Crystal, Symmetry, Theory, Remark, Result
(0001) MnFe6In4SnO18 surface, P312, r2SCAN+U, may be polar, surface energy σ 1.0 J m-2
Na4CuNi2MnF12, Cc, HSE06, -, calculated VBM–CBM gap 2.6 eV
Li24Zr6O19(O2)5, P1, r2SCAN+rVV10, -, atomic volume 9 A^3/atom
Fr6Te2S, Pnma, r2SCAN+rVV10, -, calculated VBM–CBM gap 1.8 eV
CuIn2GeO6, Ibca, r2SCAN, -, atomic volume 12 A^3/atom
yttrium magnesium hydride (Y7Mg2H10), I4/mmm, r2SCAN, -, ρ 3.92 g/cc; energy relative to competing phases 11 meV atom⁻¹; E_coh per atom 3.57 eV atom⁻¹; Fermi-level density of states 0.38 per eV per atom
LaF2, I4/mmm, r2SCAN, -, ρ 5.83 g/cc; energy relative to competing phases 215 meV atom⁻¹; E_coh per atom 5.69 eV atom⁻¹; Fermi-level density of states 0.28 per eV per atom
K3Na3Ba2Sr4Ir18Ge18, Cmm2, r2SCAN, -, magnetization M 0.0 Bohr magnetons per atom
protactinium tin oxide (Pa2Sn4O9), P1, r2SCAN, -, atomic volume 16 A^3/atom
strontium ruthenium oxide (Sr2Ru2O7), Fd-3m, r2SCAN, -, ρ 5.71 g/cc; energy relative to competing phases 81 meV atom⁻¹; E_coh per atom 5.17 eV atom⁻¹; Fermi-level density of states 0.23 per eV per atom
barium palladium oxide (BaPdO2), Pnma, G0W0 from r2SCAN, -, calculated difference between the direct and fundamental G0W0 band gaps without excitonic effects 0.03 eV
B5C2, Pnma, r2SCAN, -, magnetization M 0.0 Bohr magnetons per atom
yttrium bismuth indium oxide (YBiIn2O6), Pmn2_1, r2SCAN+rVV10, -, magnetization M 0.0 Bohr magnetons per atom
lanthanum chromium boride (La2Cr2B3), C2/m, r2SCAN, -, formation energy -0.2 eV atom⁻¹
BaGeSi, Pnma, HSE06, -, calculated VBM–CBM gap 1.2 eV
AuIn2Bi intermetallic, P-3m1, r2SCAN+rVV10, -, atomic volume 26 A^3/atom